First-principles data

formula & space group & case & functional & remark & result \\
\hline
initially bare Si(100), with buckled dimers (p(2×2)), then modified (added H: 1.7 per nm²) & - & recoil ejection of SiH from the surface, kick along the outward normal to the group SiH as a whole, which has 3 Si-Si bonds to the surface and whose Si lies 1.38 Å below the highest atom, 1.18 nm² cell at 0 K & RPBE on r²SCAN geometries & the same calculation in r2SCAN missed its lab check on differences between elements' cohesive energies & frozen-atom removal energy (to take neutral SiH far away with every atom frozen) 6.14 eV \\
an extra Ge atom in amorphous Zr2Al2O7 & - & Fermi level at mid-gap & HSE06 on r²SCAN geometries & not checked against measurements; a learned potential made the glass & most stable charge state 4 e \\
ferroelectric Pca2_1 Hf$_{0.5}$Zr$_{0.5}$O$_2$(001) film sandwiched between Ti-terminated TiN(111) electrodes under short-circuit conditions & - & 8 cation planes thick, ordered alloy, rock-salt TiN strained to fit the film, abrupt single-domain model, polarization counted from cubic fluorite, polarized from bottom to top, with one added O atom between cation planes 7 and 8 from the bottom, one per 79 Å², neutral cell & r²SCAN+rVV10 & not checked against measurements; the added atom left the layer that it was put in; the film became distorted at an interface & distance from the added O to the nearest Zr (after relaxation) 2.11 Å; distance from the added O to the nearest O (after relaxation) 2.35 Å; distance from the added O to the nearest Hf (after relaxation) 2.08 Å \\
wurtzite GaN & - & complex formed by an arsenic-for-nitrogen substitution and a fluorine-for-nitrogen substitution, charge +1, spin 1/2, about C1 symmetry, nucleus: N with 4 Ga at 1.92 to 1.96 Å, 3.37 Å from the atom with the most spin, mean of 2 alike & PBEsol on HSE06 geometries & this charge is never the stable one & isotropic ¹⁴N hyperfine coupling a 17.9 MHz; axial ¹⁴N hyperfine coupling b (A∥ = a + 2b) 2.88 MHz; net spin on the atom (in its Voronoi cell) 0.063 electrons \\
nitrogen interstitial in the subsurface region of NiAl(100) (Al-terminated) & - & the most weakly bound atom of an adsorbed layer of 10.6 N atoms/nm² (7 per cell), with the others left on the surface, most stable site 2.15 to 4.3 Å deep & rev-vdW-DF2 & - & vibrational frequency of N in the fixed host (lowest of three modes) 456 cm⁻¹; vibrational frequency of N in the fixed host (middle of three modes) 477 cm⁻¹; vibrational frequency of N in the fixed host (highest of three modes) 539 cm⁻¹ \\
β-Ga2O3 & C2/m & Ir on Ga's site, octahedral Ga site, neutral, 1e20 defects/cm³, averaged over directions & r²SCAN + T-matrix and Boltzmann transport & this method missed its lab check; probably a little high, from the phonon mesh & reduction of the lattice thermal conductivity at 300 K 11 %; added thermal resistivity at 300 K 6.4 m K/kW \\
monoclinic HfO$_2$ & P2$_1$/c & complex formed by a nitrogen-for-oxygen substitution and a sulfur-for-oxygen substitution, charge 0, spin 1/2, on the O site with 4 Hf at a mean 2.20 Å and the O site with 3 Hf at a mean 2.08 Å, about C1 symmetry, nucleus: O with 4 Hf at 2.14 to 2.30 Å, 5.36 Å from the atom with the most spin & PBEsol on HSE06 geometries & this charge is never the stable one; the sign means little, as η is near 1 & quadrupole coupling eQVzz/h of ¹⁷O 0.88 MHz \\
anion-doped polar o-ZrO$_2$ with 3.12% of the anion sites occupied by C and 3.12% of the O sites vacant as charge compensation & - & stress-free, Zr32C2O60 cell, single domain, axis 1 the long one and 3 along the polarization as counted from fluorite & LDA & not checked against measurements & elastic constant C11 371 GPa; elastic constant C22 406 GPa; elastic constant C33 400 GPa; elastic constant C23 145 GPa; elastic constant C13 130 GPa; elastic constant C12 159 GPa \\
HfO$_2$:(Al,W) in the polar Pca2₁ phase, on 6.25% and 3.12% of cation sites respectively & - & stress-free, one quasi-random Hf29Al2WO64 cell, lowest unconstrained path found for polarization reversal in 32 formula units & r²SCAN & not checked against measurements & switching barrier 33.2 meV per formula unit \\
α-cristobalite SiO$_2$(101) with a single-silanol density of 4.9 nm⁻² & - & band of the Si-O stretch of OH bonded to Ru and Si (one mode per cell) at the reacting site after the step O-Ru(EtCp)* + N2H4 → O-Ru(NHNH2)* + EtCpH (earlier: Ru(EtCp)(dmpd) binds at O-H and loses dmpd as Hdmpd; dmpd = 2,4-dimethylpentadienyl), 1.6 nm² cell & rev-vdW-DF2 & the product may have lower forms & mean length of the stretching bonds 1.677 Å \\
β-Si$_3$N$_4$(0001) with 6.0 NH$_2$/nm² and 6.0 NH/nm² & - & band of the symmetric N-H stretch of weakly hydrogen-bonded NH2 bonded to Si (one mode per cell) at the reacting site after the step N-HfCl3* + N2H4 → N-HfCl2(NHNH2)* + HCl (earlier: HfCl4 binds at N-H and loses Cl as HCl), 1.5 nm² cell & PBEsol & not checked against measurements; the product may have lower forms & infrared intensity (per cell, field normal to the surface) 10 km/mol \\
clean α-Al$_2$O$_3$(0001) & - & F atom (bonded to C) of intact adsorbed CH2F2, coverage 0.73 per nm² & PBEsol ΔSCF on r²SCAN+rVV10 geometries & not checked against measurements & core-level F 1s binding-energy shift (relative to F bonded to C in gaseous CH2F2) 0.12 eV \\
reaction Ru(acac)3* → Ru(CH3C(O)CC(CH3)O)(acac)2* + H* on Al-terminated RuAl(100) precovered with 22.3 Ru per nm² & - & 1.61 nm² cell, acac: acetylacetonate & harmonic transition-state theory on r²SCAN+rVV10//rev-vdW-DF2 & the same calculation in rev-vdW-DF2 missed its lab check on clean surfaces' barriers; may include the slab's own magnetism; the search may have missed a lower arrangement of the layer; may be too fast, as any rise to the separated fragments isn't counted & log10 of the forward rate constant in s⁻¹ (200 °C) 2.0; log10 of the forward rate constant in s⁻¹ (300 °C) 4.0; log10 of the forward rate constant in s⁻¹ (400 °C) 5.4; log10 of the reaction probability per collision from the gas (300 °C) 0.0 \\
hydroxylated monoclinic ZrO$_2$($\bar{1}$11) surface (4.5 bridging OH/nm²) & - & C atom (bonded to 2 C and F) of intact adsorbed hexafluorobutadiene, coverage 0.75 per nm² & PBEsol ΔSCF on r²SCAN+rVV10 geometries & not checked against measurements & core-level C 1s binding-energy shift (relative to C bonded to 2 C and F in gaseous C4F6) -2.38 eV \\
Ti substituted at the Pd position in non-crystalline Pd$_{80}$Si$_{20}$ & - & mean over sites & PBEsol on r²SCAN geometries & not checked against measurements; a learned potential made the glass; sites were chosen for an easy hop of the host's atom & binding energy to a neighbouring Pd vacancy (positive if they attract) -0.10 eV; barrier to hop into a neighbouring Pd vacancy 0.43 eV \\
interstitial O near the interface of SiO2 on 4H-SiC(11-20) & - & 0.8 Å into the amorphous SiO2 from interface 1, bonded to 2 Si at charge +1, bonded to 2 Si at charge -2 & HISS & one site in one model; its rebonding leaves an atom further out short of a bond; the defect moves or rebonds away from this site; a charge may be bound only by the small cell; its depth differs with its charge; the same calculation in HSE06 missed its lab check & effective correlation energy U (charge 0) 0.34 eV \\
gaseous BeH2 & - & name: beryllium dihydride & binary-encounter-Bethe (BEB) theory on G0W0 levels//ωB97X-D3(BJ) & not checked against measurements & electron-impact ionization rate coefficient (Maxwellian electrons, kT = 2 eV) 6.4e-17 m³/s; electron-impact ionization rate coefficient (Maxwellian electrons, kT = 3 eV) 6.5e-16 m³/s; electron-impact ionization rate coefficient (Maxwellian electrons, kT = 5 eV) 4.7e-15 m³/s; electron-impact ionization rate coefficient (Maxwellian electrons, kT = 10 eV) 2.4e-14 m³/s \\
ScAl & Pm-3m & Ta on Sc's site & RPBE on r²SCAN geometries & not checked against measurements & solution energy (against bulk Ta and bulk Sc) 1.34 eV \\
neutral hydrolysis of the Nb–N bond of NbO(OH)2-NHNbO(OH)2 (a model cluster for the oxidized niobium nitride surface) in water & - & 3 extra explicit H2O, pure water, hydrolysis reaction & ωB97M-V/SMD//B3LYP-D4 & this method missed its lab check; includes the metal's uptake of water; the metal may hold too few waters; forms with a further bridge, which can be much lower, were left out & electronic energy of the reactant complex relative to the separated reactants -150.7 kJ/mol; electronic energy of the transition state relative to the separated reactants (Nb-N breaks) -111.8 kJ/mol; electronic energy of the product complex relative to the separated reactants -191.8 kJ/mol \\
amorphous 1:3:6 indium-gallium-zinc oxide & - & O vacancy with one H 2.3 Å away (charge 0; as H on metal; the missing O was bonded to 1 Ga and 2 Zn; the metals nearest to the vacant site are Ga at 1.7 Å, Zn at 1.8 Å, Zn at 2.2 Å, Zn at 2.6 Å and Ga at 3.2 Å) & HSE06 & not checked against measurements; a learned potential made the glass & energy relative to the mean of the two neighbouring charge states (positive if this form is never stable) 0.76 eV \\
the reaction cyclo[CH(O)CH2CH2CHCHCH2CH2CH]* → cyclo[CCH(O)CH2CH2CHCHCH2CH2]* + H* on Rh(100) & - & - & rev-vdW-DF2 & not checked against measurements & reaction energy (each species adsorbed separately) -0.66 eV \\
4H-SiC & P63mc & N on C's site next to interstitial N, on the hexagonal site of C, net spin 1 μB at charge +1 and 0 μB at charge 0, in a metastable form at charge +1 & r²SCAN & one charge would lose its carrier to a band & mass-weighted displacement ΔQ between the charge states (+1/0) 0.87 amu^½ Å; largest displacement of an atom between the charge states (+1/0) 0.10 Å \\
interstitial F in amorphous InGaZnO4 (cooled at 3 K/ps) & - & at a site where it rests at charge -1 as a fluoride ion, with F bonded to Ga at 2.00 Å, Zn at 2.13 Å, In at 2.30 Å, Fermi level at the conduction band minimum, against ½F2 & HSE06 & a learned potential made the glass; not checked against measurements; one site in one model; includes a lasting rearrangement of the glass & formation energy (charge -1) -3.36 eV \\
the gas-phase silylation Ta((CH3)3CN)(N(CH3)2)3 + SiHCl3 → Ta((CH3)3CN)(N(CH3)2)2(SiCl3) + HN(CH3)2 & - & - & transition-state theory with Eckart tunneling on PBE0-D3(BJ)//ωB97X-D3(BJ) & not checked against measurements; one step's saddle wasn't found in DFT & log10 of the rate constant in cm³ molecule⁻¹ s⁻¹ (100 °C, high-pressure limit) -19.8; log10 of the rate constant in cm³ molecule⁻¹ s⁻¹ (200 °C, high-pressure limit) -18.8; log10 of the rate constant in cm³ molecule⁻¹ s⁻¹ (300 °C, high-pressure limit) -18.1; log10 of the rate constant in cm³ molecule⁻¹ s⁻¹ (400 °C, high-pressure limit) -17.6 \\